Computed values

When Th2Ru2Tl [Cmmm] is calculated with r2SCAN, the N(EF) with SOC is 0.73 per eV per atom.
When K3PdF6 [P21/c] is calculated with HSE06, the calculated energy band gap is 2.79 eV.
We ran r2SCAN on Sr3In4Pb [Cmcm] and found that its distance between nearest indium atoms is 2.97 angstrom, its nearest-neighbour bond length d(In–Pb) is 3.03 angstrom, its nearest-neighbour bond length d(Sr–Pb) is 3.48 angstrom and its nearest-neighbour bond length d(Sr–In) is 3.50 angstrom.
When La4MgMo2O12 [P-1] is calculated with r2SCAN+U, the C45 is 2.5 GPa, the C46 is -4.2 GPa and the C56 is 3.1 GPa.
We ran r2SCAN on SrMnS2 [P21/c] and found that its mean Bader charge on strontium atoms is 1.56 e, its mean Bader charge on manganese atoms is 1.16 e and its mean Bader charge on sulfur atoms is -1.36 e.
We ran r2SCAN on Y5ScS6 [C2/m] and found that its Re(ε) at 633 nm is -7.1 and its imaginary permittivity ε″ at 633 nm is 2.0.
We ran r2SCAN+U on CrTa2O5N [Pmn21] and found that its spacing between the uppermost valence band and the next one of like spin is 0.01 eV.
We ran r2SCAN on NaMo3S3 [P63/m] and found that its absolute value of eQV_zz/h at the molybdenum nucleus is 3.76 MHz, its frequency of the uppermost Mo NQR line is 1.04 MHz, its zz component of the S electric-field-gradient tensor in its principal axis system is -2.89 ×10²¹ V/m², its S quadrupolar asymmetry parameter ηQ is 0.10, its absolute value of eQV_zz/h at the sulfur nucleus is 4.84 MHz and its frequency of the uppermost S NQR line is 2.43 MHz.